Calculations on SnS (space group P63mc) with LDA (remark: doubtful: it includes the strain energy of another functional's geometry) yield an energy relative to the Imm2 structure of 143.7 meV/atom.
With BLYP, we obtain for Ag1 Al1 Y1 (space group #12) (remark: doubtful: it includes the strain energy of another functional's geometry) an energy relative to the Imm2 structure of 27.89 meV/atom.
Calculations on LaZnGa (space group Ima2) with rev-vdW-DF2 (remark: doubtful: it includes the strain energy of another functional's geometry) yield an energy relative to the Imm2 structure of 5.30 meV/atom.
Calculations on TiPtO4 (space group C2/m) with HSE06+D3(BJ) (remark: doubtful: it includes the strain energy of another functional's geometry) yield an energy relative to the Imm2 structure of 185.0 meV/atom.